Simulation summary

Ir₄PdAl₅ (space group P4/mmm), 193Ir Mössbauer effect | r2SCAN | average Mössbauer isomer shift (IS) referenced to iridium metal -0.37 mm/s
CaBe2Ge2-type CeIr₂Si₂, 193Ir Mössbauer effect | r2SCAN | average Mössbauer isomer shift (IS) referenced to iridium metal 0.66 mm/s
Ca₂TiIr₄Si₃ (space group P4̄m2), 193Ir Mössbauer effect | r2SCAN | average Mössbauer isomer shift (IS) referenced to iridium metal 0.96 mm/s
YIr₆B₅ (space group C2/m), 193Ir Mössbauer effect | r2SCAN | average Mössbauer isomer shift (IS) referenced to iridium metal 0.10 mm/s
La₂Ir₄InGe₃ (space group P4̄m2), 193Ir Mössbauer effect | r2SCAN | average Mössbauer isomer shift (IS) referenced to iridium metal 0.09 mm/s
La2Ir3CuSb4 (space group P-4m2), 193Ir Mössbauer spectrum | r2SCAN | average Mössbauer isomer shift (IS) referenced to iridium metal -0.31 mm/s
IrTa(PO₄)₃ (space group P1), 193Ir Mössbauer effect | r2SCAN | average Mössbauer isomer shift (IS) referenced to iridium metal -1.53 mm/s
BaSr₃Ir₂ (space group C2/m), 193Ir Mössbauer effect | r²SCAN+rVV10 | average Mössbauer isomer shift (IS) referenced to iridium metal 2.41 mm/s
V₄Ir₅Zn (space group P4/mmm), 193Ir Mössbauer effect | r2SCAN | average Mössbauer isomer shift (IS) referenced to iridium metal 1.03 mm/s
Y₂Ir₄CuSi₃ (space group P4̄m2), 193Ir Mössbauer effect | r2SCAN | average Mössbauer isomer shift (IS) referenced to iridium metal 0.72 mm/s
YIr₃P₂ (space group C2/m), 193Ir Mössbauer effect | r2SCAN | average Mössbauer isomer shift (IS) referenced to iridium metal -0.59 mm/s
CoRh₂Ir₈ (space group C2/m), 193Ir Mössbauer effect | r2SCAN | average Mössbauer isomer shift (IS) referenced to iridium metal 0.32 mm/s
Sc₃MnIr₄ (space group P4/mmm), 193Ir Mössbauer effect | r2SCAN | average Mössbauer isomer shift (IS) referenced to iridium metal 0.79 mm/s
CaIr₂Ga₂ (space group P4/nmm), 193Ir Mössbauer effect | r2SCAN | average Mössbauer isomer shift (IS) referenced to iridium metal 0.48 mm/s
Ca2Ir3GaGe4 (space group P-4m2), 193Ir Mössbauer spectrum | r2SCAN | average Mössbauer isomer shift (IS) referenced to iridium metal 0.39 mm/s
Sc₂Ir₅Sb (space group Pbam), 193Ir Mössbauer effect | r2SCAN | average Mössbauer isomer shift (IS) referenced to iridium metal 0.08 mm/s
Sc₃TiIr₄ (space group P4/mmm), 193Ir Mössbauer effect | r2SCAN | average Mössbauer isomer shift (IS) referenced to iridium metal 1.26 mm/s
La₆Ir₃Ga (space group P2₁/m), 193Ir Mössbauer effect | r2SCAN | average Mössbauer isomer shift (IS) referenced to iridium metal 3.50 mm/s
RuIr₆Cu (space group P4/mmm), 193Ir Mössbauer effect | r2SCAN | average Mössbauer isomer shift (IS) referenced to iridium metal 0.29 mm/s
AgIr₅S₈ (space group F4̄3m), 193Ir Mössbauer effect | r2SCAN | average Mössbauer isomer shift (IS) referenced to iridium metal -0.54 mm/s
Y₂Ir₃CuGe₄ (space group P4̄m2), 193Ir Mössbauer effect | r2SCAN | average Mössbauer isomer shift (IS) referenced to iridium metal 0.56 mm/s
WRuIr₂ (space group Ama2), 193Ir Mössbauer effect | r2SCAN | average Mössbauer isomer shift (IS) referenced to iridium metal 0.72 mm/s
Ir₅GaAl₄ (space group P4/mmm), 193Ir Mössbauer effect | r2SCAN | average Mössbauer isomer shift (IS) referenced to iridium metal -0.69 mm/s
Nb₃Ir₄Zn (space group P4/mmm), 193Ir Mössbauer effect | r2SCAN | average Mössbauer isomer shift (IS) referenced to iridium metal 0.75 mm/s